First-principles data

InSbF4 [P21/c]
functional: r2SCAN+rVV10
electrons per atom (filled shells, Sb 5p): 1.2
band centre from the valence band top (filled shells, Sb 5p): -5.12 eV
electrons per atom (filled shells, F 2p): 5.6
band centre from the valence band top (filled shells, F 2p): -4.80 eV